DFT results

LAK on r2SCAN geometries run on am-Ga₂O₃, O atom (bonded to 3 Ga; 3.55 Å from the defect) (the higher in coupling of 2 such) at interstitial H (charge +1; as a hydroxyl; nearest metals Ga at 2.4 Å, Ga at 2.5 Å, Ga at 2.6 Å, Ga at 2.6 Å and Ga at 2.7 Å) (remark: such values missed their lab check; a learned potential made the glass) finished: ¹⁷O NMR quadrupolar coupling parameter C_Q = 5.74 MHz
r2SCAN meta-GGA run on wurtzite GaN doped with Zn on 6.25% of cation sites and charge-compensated by vacancies on 2.08% of the N sites, cell and ions relaxed to zero stress, single Ga₄₅Zn₃N₄₇ SQS cell (remark: the same calculation in HSE06 missed its lab check) finished: calculated band-gap energy (counting any defect levels) = 1.19 eV